First-principles data

Within r2SCAN+rVV10, HF-exposed hydroxylated m-HfO₂(001) (starting surface 7.6 bridging OH/nm², HF uptake 3.8 per nm²) (1.05 nm² cell) is found to have a ⟨q_Bader⟩ before modification, surface Hf sites taking up 1 added F of 2.69 e, a Q_Bader (mean, after modification) of surface Hf bonded to 1 added F of 2.77 e, a mean Hf–O back-bond length before modification, for back bonds that stay intact, surface Hf bonded to 1 of the added F of 2.093 Å and a post-modification average Hf–O back-bond distance (unbroken bonds) at surface Hf sites with 1 added F of 2.152 Å.